DFT results

Fe$_2$Ni$_5$(1 0 0) surface (space group C2/m), 5.0 Å film | EAM (force field) | surface energy γ 2.0 J m-2
GaB2As2Sb (space group Imm2), (100) surface, 5.3 Å film | DFT (LDA) (remark: doubtful: it includes the strain energy of another functional's geometry) | surface energy γ 1.0 J m-2
RbLiTeCl$_6$(11-20) surface (space group P312), 6.6 Å film | r²SCAN+SOC (remark: doubtful: it includes the strain energy of another functional's geometry) | surface energy γ 0.2 J m-2
RuInO$_4$(0 1 0) surface (space group P2/c), 11.4 Å film | DFT-PBEsol (remark: not the ground state; doubtful) | surface energy γ 1.0 J m-2
Hf$_2$CuGe$_2$(0 0 1) surface (space group C2/m), 8.6 Å film | DFT-PBEsol | surface energy γ 2.0 J m-2
La3FeAu (space group C2/m), (010) surface, 7.7 Å film | DFT (r2SCAN) | surface energy γ 0.9 J m-2
IrPTe(0 1 0) surface (space group Pca2$_1$), 6.1 Å film | HISS (remark: doubtful: it includes the strain energy of another functional's geometry) | surface energy γ 0.9 J m-2
InAu$_2$SnBi(0 0 1) surface (space group C2/m), 8.1 Å film | hybrid DFT (HSE06) (remark: doubtful: it includes the strain energy of another functional's geometry) | surface energy γ 0.3 J m-2
Hf5Zn (space group P4/mmm), (110) surface, 8.9 Å film | r²SCAN+D3(BJ) | surface energy γ 2.1 J m-2
chalcopyrite CuBSe$_2$(1 1 0) surface, 3.7 Å film | DFT-PBEsol | surface energy γ 0.3 J m-2
SrFeRhAs$_2$(1 0 0) surface (space group I-4m2), 6.0 Å film | r²SCAN+rVV10 (remark: doubtful: it includes the strain energy of another functional's geometry) | surface energy γ 1.1 J m-2
CoPtZn$_2$(1 1 0) surface (space group Fm-3m), 10.4 Å film | hybrid DFT (HSE06) (remark: doubtful: it includes the strain energy of another functional's geometry) | surface energy γ -0.4 J m-2
TiNb(0 0 1) surface (space group P4/nmm), 12.9 Å film | DFT (r2SCAN) | surface energy γ 1.6 J m-2
V$_5$Al$_2$(0 0 1) surface (space group C2/m), 13.2 Å film | DFT-PBEsol | surface energy γ 2.7 J m-2
RhPt2Al4 (space group R-3m), (10-11) surface, 10.8 Å film | TM (remark: doubtful: it includes the strain energy of another functional's geometry) | surface energy γ 2.1 J m-2
Ca$_2$Pd$_3$(1 1 0) surface (space group Cmce), 9.4 Å film | DFT (r2SCAN) | surface energy γ 1.2 J m-2
RhNiCuZn (space group F-43m), (110) surface, 8.2 Å film | DFT-PBEsol | surface energy γ 1.9 J m-2
Ti2RhC (space group R-3m), (11-20) surface, 5.9 Å film | DFT-PBEsol | surface energy γ 2.6 J m-2
HfTiC$_2$(1 0 0) surface (space group Pmmn), 9.5 Å film | HISS+SOC (remark: doubtful: it includes the strain energy of another functional's geometry) | surface energy γ 4.0 J m-2
RbCrI$_3$(1 0 0) surface (space group C2/m), 20.4 Å film | DFT-PBEsol | surface energy γ 0.1 J m-2
Ca3Ag2Zn (space group P4/mmm), (101) surface, 10.3 Å film | DFT (r2SCAN) | surface energy γ 0.8 J m-2
La$_2$Zn$_3$Al$_6$(10-10) surface (space group P-62m), 13.4 Å film | r²SCAN+SOC | surface energy γ 1.4 J m-2
LaZn$_4$(1 1 0) surface (space group Cmcm), 10.6 Å film | DFT-PBEsol | surface energy γ 1.1 J m-2
Ga4AlP4As (space group I-4m2), (100) surface, 7.8 Å film | mBEEF (remark: doubtful: it includes the strain energy of another functional's geometry) | surface energy γ 0.8 J m-2